Q: What does r2SCAN give for TmAgPb [P-62m]?
A: The 6p-projected electron count per Pb site in the occupied bands is 3.3 and the centroid of the occupied Pb 6p PDOS (E<sub>F</sub> = 0) is -2.74 eV.

Task: estimate the r2SCAN result for BaF [I-43m].
Answer: 5p-projected electron count per Ba site in the occupied bands 6.0, centroid of the occupied Ba 5p PDOS (E<sub>F</sub> = 0) -14.88 eV, 2p-projected electron count per F site in the occupied bands 5.7 and centroid of the occupied F 2p PDOS (E<sub>F</sub> = 0) -7.32 eV